DFT results

crystal & space group & case & theory & remark & result \\
\hline
HfAgGe$_{2}$ & No. 129 & Sn substitutional on Ge (SnGe) (next to 4 Ge and 4 Hf), sublattice concentration 1/16 & AM05 & doubtful: it includes the strain energy of another functional's geometry & ΔE$_{sub}$ 0.4 eV \\
Zr$_{4}$CrZn$_{3}$ & No. 123 & (110) surface plane, 6.9 Å thick layer & HSE06 & doubtful: the cells may be in different spin or electronic states, so their differences needn't come from the stated change & spin polarisation in the vicinity of the Fermi level -29.76 % \\
Mg$_{4}$Ta$_{3}$TiN$_{8}$ & No. 166 & O substitutional on N (ON) (next to 3 Mg, 2 Ta and 1 Ti), sublattice concentration 1/16 & PBEsol & - & density of electronic states g(E) within roughly 0.4 eV on either side of the Fermi level 0.279 states/eV per atom \\
Mg2Rh2Zn & P4/mbm & (101) surface, 13.2 Å film & r2SCAN+D3(BJ)-ATM & doubtful & density of electronic states g(E) within roughly 0.2 eV on either side of the Fermi level 0.489 states/eV per atom \\
TaMoSi$_{2}$C$_{4}$ & No. 156 & (11$\bar{2}$0) surface plane, 4.7 Å thick layer & r2SCAN+SOC & - & electron work function 4.8 eV \\
V$_{3}$WAl$_{2}$C$_{2}$ & No. 156 & - & vdW-DF & - & density of electronic states g(E) within roughly 0.4 eV on either side of the Fermi level 0.581 states/eV per atom \\
Cu$_{2}$ZnZrSe$_{4}$ & No. 121 & - & MN15 & - & photon energy at which the absorption coefficient reaches 10 μm⁻¹ 4.135 eV; R at 589 nm 21.75 %; 589 nm refractive index 2.748; optical extinction coefficient at a wavelength of 589 nm 0.000; 193 nm refractive index 2.069; optical extinction coefficient at a wavelength of 193 nm 1.586 \\
Pd$_{2}$CuAl$_{3}$ & No. 123 & - & TM & doubtful: it includes the strain energy of another functional's geometry & ΔH$_{f}$ -0.6 eV per atom \\
La$_{4}$CuZn & No. 123 & - & HSE12 & - & density of electronic states g(E) within roughly 0.2 eV on either side of the Fermi level 0.620 states/eV per atom \\
ZrTi$_{3}$Pt$_{4}$Si$_{4}$ & No. 6 & - & rev-vdW-DF2 & - & density of electronic states g(E) within roughly 0.4 eV on either side of the Fermi level 0.428 states/eV per atom \\
ordered HfS$_{1.5}$Se$_{0.5}$ & No. 156 & As substitutional on S (AsS) (site 1 of 6), 4.17% As doping & PBEsol & doubtful: the moment doesn't fit the electron count, so bands are partly filled on this k-mesh & calculated max. energy gap near E$_{F}$ 0.423 eV; calculated electronic gap between occupied and empty levels 0.000 eV \\
Sc$_{4}$Ru$_{2}$ZnGa & No. 166 & (11$\bar{2}$0) surface plane, 11.4 Å thick layer & HSE06 & - & calculated band gap E$_{g}$ 0.0 eV \\